HSE06 gives neutral Au_As in hexagonal SrAuAs (#187) (24 atoms per supercell) an electronic density of states near the Fermi level (within about 0.4 eV) of 0.214 states/eV per atom.

r²SCAN predicts that the (110) face of tetragonal TiCoAgAl (#99) (4.0 Å thick layer) has an E_vac − EF of 4.33 eV.

r²SCAN predicts that Zn substituting for Cu in TiCo4Cu (F-43m) (1 in 4) (remark: doubtful: it includes the strain energy of another functional's geometry) has a substitutional energy of -0.40 eV.

r²SCAN gives the (010) surface of Ag7Zn2Ga2 (Imm2) (17.6 Å film) a surface energy per unit area of 0.88 J/m2.

r²SCAN+D3(BJ) gives an atomically thin sheet of alpha-ZrI2 (4-layer stack) an electron band mass of 0.63 m_0.

HISS gives the (11-20) face of rhombohedral Ca2LaN2 (#166) (5.5 Å thick layer) a computed band gap of 0.00 eV.

PBEsol predicts that macedonite (PbTiO3) (remark: doubtful: it relaxed to a cell whose proportions differ from the given one's by over 8%) has a photon energy at which the absorption coefficient reaches 10 μm⁻¹ of 3.063 eV, a reflectance R at λ = 589 nm of 25.04 %, a n(589 nm) of 3.003, an extinction coefficient at 589 nm of 0.001, a n(193 nm) of 2.537 and an extinction coefficient at 193 nm of 2.048. Experiment gives it a refractive index of 2.668 (ceramic, at 633 nm).

PBEsol gives the (110) face of tetragonal NiAsO4 (#109) (13.2 Å thick layer) a largest atomic spin magnetic moment of 0.793 Bohr magnetons.